HISS gives Zn2HfO4 (space group C2/m) a calculated widest gap near the Fermi level of 5.509 eV and a calculated gap between filled and empty levels of 5.509 eV.
r2SCAN+rVV10 predicts that Sc4In3AlN8 (space group Pm) has a calculated widest gap near the Fermi level of 1.544 eV and a calculated gap between filled and empty levels of 1.544 eV.
hybrid DFT (HSE06) predicts that a substitutional Cd impurity at the Ga site in K2LiGaAs2 (space group Cmce) (site fraction 1/4) has a calculated widest gap near the Fermi level of 1.430 eV and a calculated gap between filled and empty levels of 0.000 eV.
hybrid DFT (HSE06) gives a neutral N vacancy (4-fold site) in YWN3 (space group Cmcm) (30 atoms per supercell) a calculated widest gap near the Fermi level of 1.961 eV and a calculated gap between filled and empty levels of 0.000 eV.
hybrid DFT (HSE06) gives a substitutional Ru impurity at the Bi site in SrBi2O6 (space group P-31m) (12.5% Ru-doped) a calculated widest gap near the Fermi level of 2.247 eV, a calculated gap between filled and empty levels of 2.247 eV, a net spin moment of the cell of 3 μB and a largest spin moment on one atom of 1.789 μB. As measured, undoped SrBi2O6 (P-31m) has an optical gap of 2.0 eV (diffuse reflectance).
DD-r2SCANH predicts that a neutral Sc vacancy in Mg2ScTaO6 (space group R3) (40 atoms per supercell) (remark: doubtful) has a calculated widest gap near the Fermi level of 3.796 eV.
r2SCANh gives a neutral S-on-Hg antisite (site 1 of 3) in HgZnS2 (space group Pm) (24 atoms per supercell) a calculated widest gap near the Fermi level of 1.747 eV and a calculated gap between filled and empty levels of 1.747 eV.
r2SCAN+rVV10 gives a substitutional Sc impurity at the Fe site in LiLa2FeO6 (space group R-3) (site fraction 1/4) (remark: not the ground state) a calculated widest gap near the Fermi level of 1.073 eV and a calculated gap between filled and empty levels of 0.000 eV.